Computed values

- IrGe (001) (Pnma)/BiOBr (001) (P4/nmm): r2SCAN+rVV10 (remark: this method failed a lab check: work of separation) work of separation per unit area 0.32 J m-2
- Im-3m Fe(100) on P4/nmm PrOI(001): r2SCAN+rVV10 (remark: this method failed a lab check: work of separation) work of separation per unit area 0.34 J m-2
- HfO<sub>2</sub> (010) (Pbca)/Ge<sub>2</sub>Sb<sub>2</sub>Te<sub>5</sub> (0001) (P-3m1): r2SCAN+rVV10 work of separation per unit area 0.41 J m-2, minimum atom–atom distance between film and substrate 2.91 Å, interface dipole potential step ΔV 0.62 eV
- MgSe (100) (Fm-3m)/Ga<sub>2</sub>AsP (001) (P-4m2) [zincblende (100)]: r2SCAN+rVV10 work of separation per unit area 1.00 J m-2, minimum atom–atom distance between film and substrate 2.64 Å, interface dipole potential step ΔV -0.76 eV
- PdSi (111) (Pnma)/Zn (0001) (P6<sub>3</sub>/mmc): r2SCAN+rVV10 work of separation per unit area 1.82 J m-2, minimum atom–atom distance between film and substrate 2.52 Å, work function difference (PdSi minus Zn) 0.35 eV
- SrPd<sub>2</sub> (111) (Fd-3m)/Bi<sub>4</sub>Se<sub>3</sub> (0001) (R-3m): r2SCAN+rVV10 work of separation per unit area 1.57 J m-2, minimum atom–atom distance between film and substrate 2.71 Å, work function difference (SrPd<sub>2</sub> minus Bi<sub>4</sub>Se<sub>3</sub>) -1.58 eV
- PtS (100) (P4<sub>2</sub>/mmc)/Sr<sub>2</sub>PdO<sub>3</sub> (001) (Immm): r2SCAN+rVV10 work of separation per unit area 1.41 J m-2, minimum atom–atom distance between film and substrate 1.93 Å, interface dipole potential step ΔV 1.76 eV
- V (111) (Im-3m)/TaSi<sub>2</sub> (0001) (P6<sub>4</sub>22): r2SCAN+rVV10 work of separation per unit area 4.88 J m-2, minimum atom–atom distance between film and substrate 2.36 Å, work function difference (V minus TaSi<sub>2</sub>) -0.65 eV
- SiS<sub>2</sub> (110) (Ibam)/GeS (100) (Pnma): r2SCAN+rVV10 work of separation per unit area 0.19 J m-2, minimum atom–atom distance between film and substrate 3.29 Å, interface dipole potential step ΔV -0.10 eV
- Zr (10-11) (P6<sub>3</sub>/mmc)/Y<sub>2</sub>SiO<sub>5</sub> (11-1) (C2/c): r2SCAN+rVV10 (remark: this method failed a lab check: work of separation) work of separation per unit area 1.64 J m-2
- W (110) (Im-3m)/Ag<sub>2</sub>GeO<sub>3</sub> (011) (P2<sub>1</sub>2<sub>1</sub>2<sub>1</sub>): r2SCAN+rVV10 (remark: this method failed a lab check: work of separation) work of separation per unit area 3.55 J m-2
- PbTe (110) (Fm-3m)/CsCl (110) (Pm-3m): r2SCAN+rVV10 work of separation per unit area 0.26 J m-2, minimum atom–atom distance between film and substrate 3.04 Å, interface dipole potential step ΔV 0.91 eV
- Ni(111) on NiGe(210) (MnP structure): r2SCAN+rVV10 (remark: this method failed its lab check) interface separation energy 3.02 J m-2, work of adhesion (limited to the metal's work of cohesion) 3.02 J m-2, Young's contact angle 77 °
- SrPd<sub>2</sub> (110) (Fd-3m)/GaAs (110) (F-43m): r2SCAN+rVV10 (remark: this method failed a lab check: work of separation) work of separation per unit area 1.67 J m-2
- CdSe (10-10) (P6<sub>3</sub>mc)/V<sub>2</sub>O<sub>5</sub> (001) (P2<sub>1</sub>/m): r2SCAN+rVV10 work of separation per unit area 0.25 J m-2, minimum atom–atom distance between film and substrate 2.36 Å, interface dipole potential step ΔV -1.34 eV
- TiB<sub>2</sub> (10-12) (P6/mmm)/Mo<sub>3</sub>Al<sub>2</sub>C (100) (P4<sub>1</sub>32): r2SCAN+rVV10 work of separation per unit area 4.59 J m-2, minimum atom–atom distance between film and substrate 1.64 Å, work function difference (TiB<sub>2</sub> minus Mo<sub>3</sub>Al<sub>2</sub>C) -0.88 eV